DFT results

When the (110) surface plane of chalcopyrite AgGaS$_{2}$ [I$\bar{4}$2d] (4.1 Å thick) is calculated with PBE+D3(BJ) (remark: doubtful: it includes the strain energy of another functional's geometry), the γ$_{surf}$ is 0.5 J m-2.
We ran PBEsol+D3 on the (110) surface plane of zinc-blende InP (4.2 Å thick) and found that its E$_{vac}$ − E$_{CBM}$ is 3.5 eV. In experiments on it, the electron affinity is 4.38 eV (single crystal, (110) face, photoelectric threshold minus gap).
We ran DFT-r2SCAN on orthorhombic MoSi$_{6}$W$_{2}$ [Fmmm] and found that its electronic DOS in a window of about ±0.4 eV centered on the Fermi energy is 0.098 states/eV per atom.
When the (111) surface plane of awaruite (FeNi$_{3}$) (10.2 Å thick) is calculated with WC, the electronic DOS in a window of about ±0.2 eV centered on the Fermi energy is 0.863 states/eV per atom, the spin polarisation in the vicinity of the Fermi level is -62.15 % and the maximum spin magnetic moment on a single atom is 2.970 μB.